At the r2SCAN level, Ru migration by the interstitial mechanism in C (diamond-cubic, charge 0, unpaired electrons: 2) (remark: If the spin changes on the way, to 0 unpaired electrons, the barrier in r2SCAN could be as low as 4.01 eV; If the spin changes on the way, to 0 unpaired electrons, the barrier in HSE06 could be as low as 3.85 eV) shows a three-dimensional diffusion barrier of 4.20 eV. According to r2SCAN, the CaCO3(-1 1 1) surface (space group P-1, No. 2) (top layer 2 O, then O, from the bulk band edges) has an EA of 0.71 eV.